{"formula": "Nb2S", "sg": "P4/nmm", "xc": "r2SCAN", "B_0 [GPa]": 76}
{"formula": "Cu2SnSeS2", "sg": "Cmc21", "xc": "r2SCAN+rVV10", "B_0 [GPa]": 73}